| formula | space group | system | functional | remark | result |
|---|---|---|---|---|---|
| Al (aluminum) | - | diffusion of the Mg$_{\mathrm{Al}}$-V$_{\mathrm{Al}}$ complex, path: the lowest for long-range travel | GGA-PBEsol | a rival form or path lies close; this method missed its lab check | activation volume for migration (positive when the barrier increases with pressure) 3.2 Å3; minimum ∂E$_{m}$/∂ε$_{biax}$ over orientations, (111) plane, tensile strain positive -19 meV/%; strain derivative of the migration barrier for biaxial strain in the (111) plane (tensile positive), maximum over orientations -17 meV/%; lower limit over orientations of the slope of hopping barrier versus tensile strain, uniaxial loading along [100] -49 meV/%; maximum strain derivative of the migration barrier over orientations, uniaxial stress along [100] (tensile strain positive) 20 meV/% |
| MnP-type nickel monosilicide | Pnma | diffusion of the Ga$_{\mathrm{Ni}}$-V$_{\mathrm{Ni}}$ complex, path: the lowest for long-range travel along one line | r²SCAN | a rival form or path lies close; not checked against measurements | activation volume for migration (positive when the barrier increases with pressure) 7.2 Å3; slope of migration energy vs. tensile biaxial strain in the (001) plane -70 meV/%; strain derivative of the migration barrier for uniaxial stress along [100] (tensile strain positive) -46 meV/% |